{"formula": "HfGeTiSiO8", "sg": "I-4m2", "xc": "SevenNet-l3i5 (machine-learned potential)", "remark": "doubtful: the cell and its end members may not have kept one structure", "ΔE_mix vs. I-4m2 HfGeSi2O8 and I-4m2 HfGeTi2O8 [meV per atom]": 64.05}